## ZrScMg, (100) thin film, ca. 8 Å thick, outermost magnesium exchanged for cadmium
DFT (LDA) results
vacuum work function: 3.01 eV

## Al2CuRu [No. 225], (110) facet, slab thickness = 8.4 Å
hybrid DFT (HSE06) results
vacuum work function: 4.79 eV

## RhPt2Pd8 [C2/m], (110) surface, 11.2 Å film
DFT (r2SCAN) results
vacuum work function: 5.00 eV

## YAg2In, (110) film, about 10 Å thick, with Cu for the outermost Ag
DFT (PBEsol) results
vacuum work function: 3.52 eV

## MgZrZn2, (110) film, about 9 Å thick
DFT (PBEsol) results
vacuum work function: 3.87 eV

## Al2Ru3Ti [No. 65], (010) facet, slab thickness = 6.3 Å
r2SCAN+rVV10 results
vacuum work function: 4.79 eV

## NiRb2As2 [No. 63], (100) facet, slab thickness = 13.5 Å
DFT (r2SCAN) results
vacuum work function: 2.22 eV

## BiHfTe [No. 166], atomically thin sheet, 4 monolayers
DFT (r2SCAN) results
vacuum work function: 4.82 eV

## NiPt2Fe [No. 119], (100) facet, slab thickness = 5.6 Å
DFT (PBEsol) results
vacuum work function: 5.07 eV

## Hf4CN [No. 109], (100) facet, slab thickness = 11.3 Å
hybrid DFT (HSE06) results
vacuum work function: 3.57 eV

## NbTa2HfC4 [No. 160], (11-20) facet, slab thickness = 7.9 Å
HISS results
vacuum work function: 3.70 eV

## InAgAu [No. 107], (110) facet, slab thickness = 10.1 Å
DFT (r2SCAN) results
vacuum work function: 4.46 eV

## TaZr3Se8 [No. 166], atomically thin sheet, 2 monolayers
DFT (LDA) results
vacuum work function: 5.33 eV

## TaHf2SSe5 [No. 8], atomically thin sheet, 2 monolayers
HSE06+D3(BJ) results
remark: doubtful
vacuum work function: 4.97 eV

## Ca5Pd4Ag [P4/mmm], (101) surface, 13.7 Å film
hybrid DFT (HSE06) results
vacuum work function: 3.33 eV

## GaCoY [No. 189], (10-10) facet, slab thickness = 11.9 Å
hybrid DFT (HSE06) results
vacuum work function: 2.94 eV

## SnSr2Sb2 [No. 127], (100) facet, slab thickness = 8.2 Å
DFT (PBEsol) results
vacuum work function: 2.73 eV

## ZrMgSb, (100) thin film, thickness ≈ 11 Å, indices referred to the ordered cell
hybrid DFT (HSE06) results
vacuum work function: 4.01 eV

## YPd3Au4 [I4/mmm], (100) surface, 8.1 Å film
hybrid DFT (HSE06) results
vacuum work function: 4.52 eV

## Au5Ta [No. 189], (10-10) facet, slab thickness = 12.8 Å
optB88-vdW results
vacuum work function: 5.20 eV

## CrAs2 [No. 12], (100) facet, slab thickness = 15.3 Å
vdW-DF2 results
vacuum work function: 4.83 eV

## Zn2AgPd [No. 225], (110) facet, slab thickness = 4.3 Å
r2SCAN+D3(BJ) results
vacuum work function: 4.21 eV

## TiCu3 [Pmmn], (100) surface, 4.3 Å film
DFT (r2SCAN) results
vacuum work function: 4.24 eV

## RhBa2 [No. 164], (11-20) facet, slab thickness = 8.8 Å
DFT (PBEsol) results
vacuum work function: 2.38 eV